Calculated properties

crystal & symmetry & functional & result \\
\hline
Cu1 Hf1 S4 Ti1 & Imma & r²SCAN & average atomic basin volume of copper from Bader analysis 13.7 Å3; average atomic basin volume of hafnium from Bader analysis 12.2 Å3; average atomic basin volume of titanium from Bader analysis 9.6 Å3; average atomic basin volume of sulfur from Bader analysis 24.2 Å3 \\
Cs1 Er1 Te3 Zn1 & Cmcm & r2SCAN+rVV10 & average atomic basin volume of cesium from Bader analysis 38.8 Å3; average atomic basin volume of erbium from Bader analysis 16.7 Å3; average atomic basin volume of zinc from Bader analysis 16.3 Å3; average atomic basin volume of tellurium from Bader analysis 46.2 Å3 \\
Sc4 Si1 Zn3 & R$\bar{3}$m & r²SCAN & average atomic basin volume of scandium from Bader analysis 12.1 Å3; average atomic basin volume of zinc from Bader analysis 22.7 Å3; average atomic basin volume of silicon from Bader analysis 28.4 Å3 \\
Ce2 Sc3 Si4 & Pnma & r²SCAN & average atomic basin volume of cerium from Bader analysis 22.2 Å3; average atomic basin volume of scandium from Bader analysis 12.2 Å3; average atomic basin volume of silicon from Bader analysis 27.9 Å3 \\
Ce2 N7 Np2 & Fd$\bar{3}$m & r²SCAN & average atomic basin volume of cerium from Bader analysis 16.4 Å3; average atomic basin volume of neptunium from Bader analysis 14.4 Å3; average atomic basin volume of nitrogen from Bader analysis 13.2 Å3 \\
O24 P6 Ti1 W3 & P1 & r2SCAN+U & average atomic basin volume of titanium from Bader analysis 6.6 Å3; average atomic basin volume of tungsten from Bader analysis 10.1 Å3; average atomic basin volume of phosphorus from Bader analysis 2.7 Å3; average atomic basin volume of oxygen from Bader analysis 16.1 Å3 \\
Fe1 Mo1 Rh14 & P4/mmm & r²SCAN & average atomic basin volume of molybdenum from Bader analysis 12.3 Å3; average atomic basin volume of iron from Bader analysis 9.9 Å3; average atomic basin volume of rhodium from Bader analysis 14.1 Å3 \\
Ag2Au2Zn & Cmc21 & r²SCAN & average atomic basin volume of silver from Bader analysis 16.6 Å3; average atomic basin volume of gold from Bader analysis 20.3 Å3; average atomic basin volume of zinc from Bader analysis 12.3 Å3 \\
MgTiCo2 & Fm-3m & r²SCAN & average atomic basin volume of magnesium from Bader analysis 4.9 Å3; average atomic basin volume of titanium from Bader analysis 10.4 Å3; average atomic basin volume of cobalt from Bader analysis 18.7 Å3 \\
Hf5 N1 Sn3 & P6$_{3}$/mcm & r²SCAN & average atomic basin volume of hafnium from Bader analysis 15.5 Å3; average atomic basin volume of tin from Bader analysis 27.3 Å3; average atomic basin volume of nitrogen from Bader analysis 12.5 Å3 \\
Cu1 La4 N1 & Pmmn & r²SCAN & average atomic basin volume of lanthanum from Bader analysis 32.5 Å3; average atomic basin volume of copper from Bader analysis 32.2 Å3; average atomic basin volume of nitrogen from Bader analysis 15.9 Å3 \\
O5 Si1 V1 Zn1 & P$\bar{1}$ & r2SCAN+U & average atomic basin volume of zinc from Bader analysis 10.4 Å3; average atomic basin volume of vanadium from Bader analysis 6.8 Å3; average atomic basin volume of silicon from Bader analysis 2.8 Å3; average atomic basin volume of oxygen from Bader analysis 13.4 Å3 \\
Li2InSbBr6 & R-3 & r2SCAN+rVV10 & average atomic basin volume of lithium from Bader analysis 3.9 Å3; average atomic basin volume of indium from Bader analysis 32.3 Å3; average atomic basin volume of antimony from Bader analysis 20.2 Å3; average atomic basin volume of bromine from Bader analysis 38.4 Å3 \\
Cu2 V1 Zn3 & P4/mmm & r²SCAN & average atomic basin volume of vanadium from Bader analysis 12.3 Å3; average atomic basin volume of copper from Bader analysis 12.6 Å3; average atomic basin volume of zinc from Bader analysis 13.3 Å3 \\
Ir2 La2 Mg1 & Immm & r²SCAN & average atomic basin volume of lanthanum from Bader analysis 22.4 Å3; average atomic basin volume of magnesium from Bader analysis 7.6 Å3; average atomic basin volume of iridium from Bader analysis 31.4 Å3 \\
hexagonal Pd$_{2}$As & - & r²SCAN & average atomic basin volume of palladium from Bader analysis 15.9 Å3; average atomic basin volume of arsenic from Bader analysis 15.1 Å3 \\